HSE06 gives K2Cu2Te5 (space group Cmcm) a computed smallest direct gap of 0.44 eV, a computed energy gap including spin-orbit interaction of 0.28 eV and a computed smallest direct gap including spin–orbit coupling (SOC) of 0.39 eV.
r²SCAN+U gives orthorhombic Mg14 Mn1 O16 V1 (space group Pmmm, no. 47) an enthalpy of formation of -2.91 eV per atom.
r²SCAN+U predicts that triclinic O12 Ta1 Tl2 U3 (space group P-1, no. 2) has a NN Ta–O separation of 1.98 Å, a NN U–O separation of 2.02 Å and a NN Tl–O separation of 2.77 Å.
r2SCAN predicts that LaYPd4Ge2 (space group P-6m2) has a bulk modulus of 104 GPa.
r2SCAN gives tetragonal Ga12 Sc1 Y3 (space group P4/mmm, no. 123) an average QTAIM charge of Y of 1.47 e, an average QTAIM charge of Sc of 1.42 e and an average QTAIM charge of Ga of -0.49 e.
r²SCAN+U predicts that cubic Ca1 Cl6 Cs2 Pu1 (space group Fm-3m, no. 225) has a NN Ca–Cl separation of 2.70 Å, a NN Pu–Cl separation of 2.83 Å and a NN Cs–Cl separation of 3.91 Å.
r2SCAN predicts that alpha-Ti2Be17 has an enthalpy of formation of -0.21 eV per atom.
r2SCAN gives Mg4PdGa3 (space group Pmm2) a mean Mg Bader volume of 6.8 Å3, a mean Pd Bader volume of 31.1 Å3 and a mean Ga Bader volume of 29.1 Å3.
r²SCAN+U gives trigonal Cd1 F6 Ni1 Pb1 (space group P-31c, no. 163) an enthalpy of formation of -2.42 eV per atom.
r2SCAN predicts that tetragonal Ge1 La1 Mn2 P1 (space group I4mm, no. 107) has an electric field gradient Vzz at La of -0.30 ×10²¹ V/m², a η of the EFG at La of 0.00, a La quadrupolar coupling magnitude of 1.49 MHz, a highest La NQR frequency of 0.319 MHz, an electric field gradient Vzz at Mn of -0.91 ×10²¹ V/m² and a η of the EFG at Mn of 0.00.
r²SCAN+rVV10 gives triclinic C16H28Co2N2O22P4 (space group P-1, no. 2) an elastic stiffness constant C44 of 12.7 GPa, an elastic stiffness constant C55 of 15.9 GPa, an elastic stiffness constant C66 of 20.8 GPa, an elastic stiffness constant C14 of 8.0 GPa, an elastic stiffness constant C15 of -8.8 GPa and an elastic stiffness constant C16 of 9.6 GPa.
r²SCAN+rVV10 shifted to the HSE06 gap gives rhombohedral Er1 Pm3 S8 Tl4 (space group R-3m, no. 166) an ordinary-ray index of refraction at a wavelength of 589 nm of 2.75 and a refractive index nc at 589 nm of 2.82.